Simulation summary

Within HSE06, CsPaCl6 in P-31c is found to have a computed direct band gap of 4.26 eV.